Within r²SCAN+rVV10, InCd<sub>2</sub>CuSe<sub>4</sub> [I-42m] is found to have a magnetic moment of 0.0 μB/atom.

AlRh<sub>2</sub>Li [Fm-3m] was studied in r2SCAN, where its magnetic moment equals 0.0 μB/atom.